Calculated properties

We ran r2SCAN+rVV10 on Ag/Ta(110) (single adatom) and found that its nearest-neighbor Ta distance at the lowest-energy site is 2.75 Å, its height above the topmost atom of the clean surface at the most stable adsorption site is 2.14 Å, its net atomic charge from Bader analysis at the most stable site is -0.42 e and its Hirshfeld spin moment (absolute value) of the adsorbed atom at its global-minimum adsorption site is 0.00 Bohr magnetons.